With PBEsol, we obtain for Cs2InScBr6 [Fm-3m, #225] a Poisson's ratio (Voigt–Reuss–Hill average) of 0.365.
Calculations on SnO2 (tin dioxide) [P3121, #152] with PBEsol (remark: doubtful) yield a hole effective mass (harmonic mean over directions) of 4.297 m_e.
Calculations on cubic Rb2SiF6 [Fm-3m] with PBE yield an orientationally averaged electronic relative permittivity ε_r,∞ of 1.878, a direction-averaged n(0) of 1.370 and a double refraction (n_e − n_o) of 0.000. As measured, Rb2SiF6 (Fm-3m) has a refractive index of 1.3534 (at 589 nm).
With PBEsol, we obtain for Hf3SiO8 [C2/m, #12] a volumetric mass density of 8.477 g/cm3, an average nearest-neighbor distance ⟨d_NN⟩ of 1.918 angstrom, a cell parameter a of 9.224 angstrom, a b-axis lattice constant of 6.212 angstrom, a cell parameter along the c axis of 4.728 angstrom and a cell angle beta (conventional cell) of 90.31 degrees.
With LDA, we obtain for BeZnS2 [R3m] (+3% biaxial strain in the (0001) plane) a hole effective mass (harmonic mean over directions) of 0.609 m_e.
With vdW-DF2, we obtain for MgTiCo6C2 [P4/mmm] (+2% uniaxial strain along [100]) (remark: doubtful: the average over energy may be far from the value at the Fermi level itself, and can even change the other way) a density of states within about 0.2 eV of the Fermi energy of 0.437 states/eV per atom.
Calculations on Ga6AlInP8 [Pm, #6] (under uniaxial strain of +0.8% in the [010] direction) with GFN1-xTB (tight binding) yield a strain energy of 0.411 meV per atom and a uniaxial stress σ (positive in tension) of 0.737 GPa.
With GFN1-xTB (tight binding), we obtain for In7P5As2 [R3m, #160] (under uniaxial strain of +1.2% in the [0001] direction) an average volume per atom of 27.1 Å3/atom.